Simulation summary

At the r2SCAN meta-GGA level, BiAgMg2 (P4/mmm, No. 123) shows a density of states at the Fermi level with spin-orbit coupling of 0.29 per eV per atom.

At the r2SCAN meta-GGA level, Sn3Zr4Hf2C3 (C2/c, No. 15) shows a density of states at the Fermi level with spin-orbit coupling of 0.37 per eV per atom.